Computed values

compound  case  theory  remark  result
gas-phase dissociation AuCl(PMe3)⁺ → AuCl⁺ + PMe3  -  ωB97M-V//ωB97X-D3(BJ)  not checked against measurements  dissociation energy D_0 4.37 eV
amorphous In-Ga-Zn-O (In:Ga:Zn = 4:1:1)  O atom (bonded to 2 In and 1 Ga; 2.77 Å from the defect) at an O vacancy (charge +2; the missing O was bonded to 3 In and 1 Zn; nearest metals Zn at 2.1 Å, In at 2.4 Å, In at 2.7 Å, In at 2.8 Å and Ga at 3.2 Å)  DFT-r2SCAN  not checked against measurements; a learned potential made the glass; includes a lasting rearrangement of the glass; without the cell's charged background, about 0.2 eV higher per unit of positive charge; with the core hole its sign may differ  initial-state O 1s core-level binding energy shift relative to the O average in the defect-free film 0.11 eV; initial-state O 1s core-level binding energy shift relative to the same atom in the defect-free structure 0.38 eV
HNEtMe adsorbed on Si0.5Ge0.5(100)-(2×1), with one H on each dimer atom  coverage 0.82 per nm², intact  rev-vdW-DF2//r2SCAN+rVV10  not checked against measurements; one random arrangement of the alloy  adsorption energy, negative when adsorption is favourable -0.34 eV
methyl-functionalized amorphous SiO2 (model of SiOCH) with 2.8 Si-CH3/nm² and 1.4 OH/nm²  reaction OH* + BuNH2 → C4H10N* + H2O (BuNH2 = butylamine), surface cell area 1.45 nm²  r2SCAN+rVV10  not checked against measurements; one patch of a glass that a learned potential made; the slab may have a lower form  ΔE, separated reactants → adsorbed products -0.22 eV; E(separated products) − E(separated reactants) 0.20 eV; energy cost of desorbing the volatile by-product 0.42 eV